DFT results

hydroxylated m-HfO₂(1̄11) with 2.3 terminal and 2.3 bridging OH per nm², reaction O-H* + O-SiCl3* → (O)2SiCl2* + HCl (later ligand exchange; following O-H* + SiCl4 → O-SiCl3* + HCl; the grafted Si is bonded to two O of the surface), computational cell spanning 1.31 nm^2 / r2SCAN+rVV10 (remark: other bonds change too; the saddle may be that of another motion) / zero-point correction to the activation barrier (from an intermediate): -0.10 eV